Calculated properties

Within r2SCAN meta-GGA, Mn2Fe3Co4Pd9 (P4/mmm, tetragonal) (remark: the magnetic order is undecided) is found to have a magnetic moment per atom of 1.5 μB per atom.

Within r2SCAN meta-GGA, SrSi4O9 (P321, trigonal) is found to have a G of 71 GPa and an elastic modulus (E) of 179 GPa.

Within rev-vdW-DF2, the (0001) surface of VS2 (P-3m1) is found to have a surface energy γ of 0.2 J/m2.

Fe2W2MoO12 (P-1, triclinic) was studied in r2SCAN+U, where its formation energy equals -2.0 eV per atom.

Within r2SCAN meta-GGA, the (001) face of AgAl9P4Se8 (C2, monoclinic) (remark: may be polar) is found to have a surface energy γ of 0.7 J/m2.

Within r2SCAN+rVV10, chalcopyrite MgSnSb2 is found to have a G of 18 GPa and an elastic modulus (E) of 47 GPa.

The (102) surface of NiRh2Bi6 (Pnnm) (no spin) was studied in r2SCAN meta-GGA, where its work function Φ equals 4.3 eV.

Within r2SCAN+rVV10, Al2Te5 (C2/c, monoclinic) is found to have an interlayer slip barrier per unit area of 0.47 meV/Å^2 and an interlayer slip barrier (harder-to-shear interface if there are two) of 0.47 meV/Å^2.